DFT results

Cd4ZnTe5 (R3m) was studied in r²SCAN + SOC (remark: The undoped crystal's own electrons and holes change the coefficient by 10 μV/K or more up to 10¹⁸ per cm³ at 900 K, and the second set's often at heavier doping and lower temperature too. Those values hang on the gap, and on giving electrons and holes the same relaxation time. r2SCAN usually makes a gap too narrow. HSE06 gives these bands a gap of 1.28 eV), where its Seebeck tensor component S$_{aa}$ at 600 K without doping equals -520 μV K⁻¹ and its Seebeck tensor component S$_{aa}$ at 900 K without doping equals -359 μV K⁻¹.
NiCoF4 (Cmmm) (at 300 K) was studied in r²SCAN+U, where its phonon thermal conductivity along the a axis equals 11 W/m·K, its κ$_L$ along b equals 9.5 W/m·K and its lattice thermal conductivity along the c axis equals 18 W/m·K.
Within r2SCAN meta-GGA, K2Ag2GeS4 (Fddd) (at 300 K) is found to have a median group velocity v$_g$ of the heat carriers in the direction of maximum thermal conductivity of 1.3 km s⁻¹ and a κ-weighted median phonon lifetime for transport along the most conductive direction of 2.6 ps.
molybdenum difluoride dioxide (Cmcm, No. 63) was studied in r²SCAN+rVV10 and r²SCAN, where its strongest infrared line wavenumber equals 805 cm⁻¹, its IR intensity of the most intense mode equals 1987 km/mol, its combined IR intensity of all vibrational modes equals 3881 km/mol and its highest polar longitudinal optical phonon frequency equals 1018 cm⁻¹.
Within r2SCAN meta-GGA, Ca$_2$AsPO$_7$ (Cm, No. 8) is found to have a highest polar longitudinal optical phonon frequency of 1139 cm⁻¹.
BaV4O9 (P2/c) was studied in r²SCAN+U and PBEsol+U, where its highest polar longitudinal optical phonon frequency equals 1001 cm⁻¹.
Within HSE06 + SOC, electrons as charge carriers in Ba$_2$AlTe$_4$ (P2$_1$/m, No. 11) is found to have a highest power factor normalised by the relaxation time at 300 K of 6.8 ×10¹⁰ W/(m K² s).
SrZnSb (C2/m, No. 12) was studied in r²SCAN+rVV10 (remark: without LO-TO splitting), where its maximum zone-center phonon frequency (no LO-TO splitting) equals 186 cm⁻¹.
Within HSE06 + SOC, Ba$_2$Zn$_3$As$_2$O$_2$ (I4/mmm, No. 139) is found to have an intrinsic electron or hole concentration at 600 K of 2.4e+15 cm^-3 and an intrinsic electron or hole concentration at 900 K of 1.1e+17 cm^-3.
Electrons as charge carriers in CaPd$_3$O$_4$ (Pm$\bar{3}$n, No. 223) was studied in r²SCAN + SOC (remark: The undoped crystal's own electrons and holes change the coefficient by 10 μV/K or more up to 10²⁰ per cm³ at 300 K, up to 10²¹ at 600 K and up to 10²¹ at 900 K, and the second set's often at heavier doping and lower temperature too. Those values, of which some even have their sign reversed, hang on the overlap, and on giving electrons and holes the same relaxation time. r2SCAN can close a real gap), where its highest power factor normalised by the relaxation time at 300 K equals 10 ×10¹⁰ W/(m K² s), its highest power factor normalised by the relaxation time at 600 K equals 10 ×10¹⁰ W/(m K² s) and its highest power factor normalised by the relaxation time at 900 K equals 6.1 ×10¹⁰ W/(m K² s).
Within r²SCAN+rVV10, AgCu$_2$TaSe$_4$ (P$\bar{4}$2m, No. 111) (300 K) is found to have a lattice component of thermal conductivity (κ$_l$) of 4.1 W/m·K, an isotope-pure lattice thermal conductivity (LTC) of 4.1 W/m·K, a polycrystalline lattice thermal conductivity (100 nm grain size) of 2.0 W/m·K, a lattice thermal diffusivity of 2.5 mm²/s, a constant-volume volumetric heat capacity ρc_v of 1.63 MJ/(m³ K) and a heat-capacity-weighted phonon–phonon linewidth in per cent of frequency of 1.9.
Within r2SCAN meta-GGA, Ni2TaAl (Fm-3m) is found to have a single-axis rms displacement u$_{rms}$ (Ni, 298 K) of 0.105 Å, a single-axis rms displacement u$_{rms}$ (Ta, 298 K) of 0.068 Å and a single-axis rms displacement u$_{rms}$ (Al, 298 K) of 0.074 Å.